Simulation summary

We ran HSE06 on r²SCAN geometries on a Zn atom (bonded to 4 O; 3.60 Å from the defect) at an O vacancy (charge 0; the missing O was bonded to 1 Ga and 2 Zn; nearest metals Zn at 1.8 Å, Zn at 2.4 Å, Ga at 3.5 Å, Zn at 3.6 Å and Zn at 3.6 Å) in amorphous form of InGaZnO₄ (remark: such values missed their lab check; a learned potential made the glass; it may ionize in a larger cell; includes a lasting rearrangement of the glass; the sign means little, as η is near 1) and found that its quadrupole coupling C_Q of ⁶⁷Zn is -44.1 MHz.

We ran LAK on r²SCAN geometries on a Zn atom (bonded to 4 O; 2.37 Å from the defect) at interstitial H (charge +1; as a hydroxyl; nearest metals Zn at 2.2 Å, Zn at 2.4 Å, Zn at 2.5 Å, Ga at 2.5 Å and In at 2.7 Å) in amorphous 1:1:2 indium-gallium-zinc oxide (remark: such values missed their lab check; a learned potential made the glass) and found that its quadrupole coupling C_Q of ⁶⁷Zn is 26.9 MHz.

We ran LAK on r²SCAN geometries on a Zn atom (bonded to 4 O and 1 H; to 4 O without the defect; 2.15 Å from the defect) at an O vacancy holding one H (charge -1; as H on metal; the missing O was bonded to 2 Ga and 2 Zn; nearest metals Ga at 1.4 Å, Ga at 1.7 Å, Ga at 2.1 Å, Ga at 3.0 Å and Ga at 3.6 Å) in amorphous Ga-Zn oxide (Ga:Zn = 5:1) (remark: such values missed their lab check; a learned potential made the glass; metals trap two of the electrons, and in HSE06 such forms are almost never as stable as charge +1) and found that its quadrupole coupling C_Q of ⁶⁷Zn is 26.5 MHz.

We ran LAK on r²SCAN geometries on a Zn atom (bonded to 4 O; to 5 O without the defect; 2.24 Å from the defect) at an O vacancy (charge +2; the missing O was bonded to 2 Ga and 1 Zn; nearest metals Zn at 2.2 Å, Ga at 2.3 Å, Ga at 2.3 Å, Ga at 3.0 Å and Ga at 3.2 Å) in amorphous 1:2:1 indium-gallium-zinc oxide (remark: such values missed their lab check; a learned potential made the glass) and found that its quadrupole coupling C_Q of ⁶⁷Zn is 28.7 MHz.

We ran LAK on r²SCAN geometries on a Zn atom (bonded to 4 O; to 5 O without the defect; 3.51 Å from the defect) at interstitial H (charge +1; as a hydroxyl; nearest metals Zn at 2.2 Å, Zn at 2.3 Å, In at 2.4 Å, Zn at 2.8 Å and In at 2.9 Å) in non-crystalline In-Zn oxide of metal composition In:Zn = 1:1 (remark: such values missed their lab check; a learned potential made the glass) and found that its quadrupole coupling C_Q of ⁶⁷Zn is 24.7 MHz.

When a Zn atom (bonded to 4 O at 1.90 to 2.04 Å) in amorphous In-Ga-Zn oxide (In:Ga:Zn = 1:3:2) (defect-free, quenched sample 5) is calculated with LAK on r²SCAN geometries (remark: such values missed their lab check; a learned potential made the glass; the sign means little, as η is near 1), the quadrupole coupling C_Q of ⁶⁷Zn is 21.0 MHz.

When a Zn atom (bonded to 4 O; 3.56 Å from the defect) at an O vacancy holding one H (charge -1; as H on metal; the missing O was bonded to 4 Zn; nearest metals Zn at 1.1 Å, Zn at 1.6 Å, Zn at 2.2 Å, Zn at 3.2 Å and Zn at 3.3 Å) in amorphous 1:1:4 indium-gallium-zinc oxide is calculated with r²SCAN (remark: such values missed their lab check; a learned potential made the glass; metals trap two of the electrons, and in HSE06 such forms are almost never as stable as charge +1; includes a lasting rearrangement of the glass; the sign means little, as η is near 1), the quadrupole coupling C_Q of ⁶⁷Zn is -13.2 MHz and the field-gradient asymmetry η is 0.97.

When a Zn atom (bonded to 5 O; 2.26 Å from the defect) at interstitial H (charge -1; as a hydroxyl; nearest metals Zn at 2.3 Å, In at 2.5 Å, Ga at 2.6 Å, In at 2.8 Å and In at 3.4 Å) in amorphous 3:2:1 indium-gallium-zinc oxide is calculated with HSE06 on r²SCAN geometries (remark: such values missed their lab check; a learned potential made the glass; it may ionize in a larger cell; metals trap two of the electrons, and in HSE06 such forms are almost never as stable as charge +1), the quadrupole coupling C_Q of ⁶⁷Zn is -16.1 MHz.

When a Zn atom (bonded to 4 O; 3.54 Å from the defect) at an O vacancy holding two H (charge +2; as one H on metal and a hydroxyl; the missing O was bonded to 1 In and 3 Zn; nearest metals Zn at 1.9 Å, Zn at 1.9 Å, In at 2.4 Å, Zn at 2.5 Å and Zn at 3.0 Å) in non-crystalline In-Zn oxide of metal composition In:Zn = 1:3 is calculated with r²SCAN (remark: such values missed their lab check; a learned potential made the glass), the quadrupole coupling C_Q of ⁶⁷Zn is -20.1 MHz and the field-gradient asymmetry η is 0.87.

We ran HSE06 on r²SCAN geometries on a Zn atom (bonded to 5 O; 2.51 Å from the defect) at interstitial H (charge -1; as a hydroxyl; nearest metals Zn at 2.5 Å, In at 2.6 Å, In at 2.6 Å, Zn at 2.9 Å and Ga at 3.0 Å) in amorphous 2:2:1 indium-gallium-zinc oxide (remark: such values missed their lab check; a learned potential made the glass; metals trap two of the electrons, and in HSE06 such forms are almost never as stable as charge +1; includes a lasting rearrangement of the glass) and found that its quadrupole coupling C_Q of ⁶⁷Zn is 12.4 MHz.

We ran LAK on r²SCAN geometries on a Zn atom (bonded to 4 O; 2.72 Å from the defect) at an O vacancy (charge +2; the missing O was bonded to 3 In; nearest metals In at 2.2 Å, In at 2.5 Å, Ga at 2.7 Å, Zn at 2.7 Å and Zn at 2.8 Å) in amorphous 2:1:1 indium-gallium-zinc oxide (remark: such values missed their lab check; a learned potential made the glass; includes a lasting rearrangement of the glass) and found that its quadrupole coupling C_Q of ⁶⁷Zn is 28.1 MHz.

We ran LAK on r²SCAN geometries on a Zn atom (bonded to 5 O; 3.97 Å from the defect) at an O vacancy holding two H (charge 0; as two H on metals; the missing O was bonded to 1 In and 3 Zn; nearest metals Zn at 1.9 Å, Zn at 1.9 Å, In at 2.1 Å, Zn at 2.2 Å and In at 3.6 Å) in amorphous 5:1:6 indium-gallium-zinc oxide (remark: such values missed their lab check; a learned potential made the glass) and found that its quadrupole coupling C_Q of ⁶⁷Zn is 21.8 MHz.